First-principles data

crystal & space group & case & theory & remark & result \\
\hline
monoclinic hafnia & - & La dopant on a Hf site, charge +2, spin 3/2, about C1 symmetry, nucleus: Hf with 7 O at 2.05 to 2.18 Å, 7.86 Å from the atom with the most spin & DD-PBE0 on HSE06 geometries & a lower, rearranged state exists; the isotropic part lacks core polarization & isotropic ¹⁷⁷Hf hyperfine coupling a -8.27 MHz; axial ¹⁷⁷Hf hyperfine coupling b (A∥ = a + 2b) 0.24 MHz \\
amorphous InGaZnO$_4$ cooled from the melt at 3 K/ps & - & O atom (bonded to 1 In, 1 Ga and 1 Zn at 1.82 to 2.20 Å), pristine, quenched model 6 & HSE06 on r²SCAN geometries & such values missed their lab check; a learned potential made the glass & quadrupole coupling C_Q of ¹⁷O -2.77 MHz \\
interstitial In in amorphous NbN & - & initially placed in the largest voids and relaxed, averaged over sites & PBEsol on r²SCAN geometries & the same calculation in r2SCAN missed its lab check; a learned potential made the glass; other atoms move most in some hops; an estimate, as the glass settled further at some sites; the glass settled further at some sites; single hops understate the barrier to diffusion & solution energy at the easiest hop's saddle (against bulk In) 3.38 eV \\
oxygen-deficient HfO$_2$ in the antipolar Pbca phase, with 1.56% of oxygen sites empty and no charge compensation & - & lattice-matched to the (001) plane of the polar phase at 0% biaxial strain, in its own lowest-energy orientation, Hf$_{32}$O$_{63}$ supercell & DFT-LDA & not checked against measurements & energy relative to the polar Pca21 film -19.0 meV per formula unit \\
C diffusion along the Σ3 (110) twist grain boundary in bcc Mo & - & - & GGA-PBEsol & the same calculation in r2SCAN missed its lab check & migration barrier of the interstitial C (along [1-12]) 1.91 eV; migration barrier of the interstitial C (along [1-1-1]) 2.11 eV \\
cyclo[CH(CH$_3$)CH$_2$N(CH$_3$)$_2$SiO]* → SiOCH(CH$_2$N(CH$_3$)$_2$)(CH$_3$)* on Ni(111) & - & - & harmonic transition-state theory on optB88-vdW//rev-vdW-DF2 & the same calculation in rev-vdW-DF2 missed its lab check on barriers; the surface itself rearranges; further bonds break past the saddle & log10 of the forward rate constant in s⁻¹ (200 °C) -12.6; log10 of the forward rate constant in s⁻¹ (300 °C) -8.2; log10 of the forward rate constant in s⁻¹ (400 °C) -5.1; log10 of the backward rate constant in s⁻¹ (300 °C) -5.9 \\
NO* on Al/Ru-terminated RuAl(110) & - & lateral cell area: 1.01 nm² & rev-vdW-DF2 & - & work function (13.8 per nm²) 6.07 eV; mean Bader charge per adsorbate (13.8 per nm²) -0.50 e \\
wurtzite Ga$_{0.67}$Sc$_{0.33}$N(0001) film sandwiched between two Mo(110) electrodes under short-circuit boundary conditions & - & thickness 8 cation planes, ordered alloy, minority cation in zigzag chains, electrode bcc Mo strained to match the film, single polar domain & PBEsol with a finer k-mesh on r²SCAN+rVV10 geometries & the same calculation in HSE06 missed its lab check; the electrode is strained by up to 5.2%; an interface reacted & electron barrier (interface that the polarization points away from) 1.09 eV; electron barrier (interface that the polarization points toward) 1.18 eV; hole barrier (interface that the polarization points away from) 1.94 eV; hole barrier (interface that the polarization points toward) 1.85 eV \\
O vacancy near the amorphous La$_2$O$_3$/amorphous SiO$_2$ interface & - & within a-SiO$_2$, 3.3 Å beyond interface 2, first shell of 2 Si & r²SCAN & one site in one model; a metastable level in HSE06; the same calculation in HSE06 missed its lab check & transition level above valence band of amorphous La2O3 (+1/0) 0.02 eV \\
wurtzite aluminum nitride & - & Hf dopant on an Al site next to a Hf dopant on an Al site, defect charge of -2 & r²SCAN & - & Bader charge of Al (mean over 2 atoms 3.2 Å from the defect's centre) 2.38 e; Bader charge of N (mean over 2 atoms 3.3 Å from the defect's centre) -2.43 e; Bader charge of N (mean over 2 atoms 3.5 Å from the defect's centre) -2.31 e; Bader charge of Al (one atom 4.0 Å from the defect's centre) 2.40 e; Bader charge of Al (one atom 4.2 Å from the defect's centre) 2.39 e \\
iridium monosilicide & #62 & interstitial I (I$_{i}$) diffusion, I on the Si site with that Si atom displaced, slowest direction, along [100] & r²SCAN+rVV10 + harmonic transition-state theory on rescaled r²SCAN geometries and vibrations & not checked against measurements; the lowest interstitial has a host atom off its site, which may take a high barrier to reach; the small cell strains the interstitial, raising its energy; the small cell strains the saddle, raising its energy; one saddle of the network is mostly a move of host atoms, with an assumed prefactor; a lower path may have been missed; most of the impurity would be trapped at vacancies, so a measured diffusivity would be lower; reaching this path from the most stable site may cost more & log10 of the diffusivity in m²/s (100 °C) -50.3; log10 of the diffusivity in m²/s (400 °C) -30.7; log10 of the diffusivity in m²/s (800 °C) -21.8; activation energy of diffusion (Arrhenius slope at 400 °C) 3.23 eV; log10 of the diffusion prefactor D0 in m²/s (400 °C) -6.6 \\
β-Si3N4(0001) with 6.0 NH2 and 6.0 NH per nm² & - & reaction N-H* + N-Ti(OiPr)3* → (N)2Ti(OiPr)2* + iPrOH (later ligand exchange; following N-H* + Ti(OiPr)4 → N-Ti(OiPr)3* + iPrOH; the grafted Ti is bonded to one NH of the surface), 1.50 nm² cell & RPBE//r²SCAN+rVV10 & not checked against measurements; may be largely strain & reaction energy (to the separated products) 0.91 eV; reaction energy (to the adsorbed products, before desorption) 1.08 eV; desorption energy of the gaseous product -0.17 eV \\